Computed values

Cu2CdSiS2Se2 [Fmm2, No. 42]; r²SCAN; Debye temperature from elastic wave velocities: 291.1 K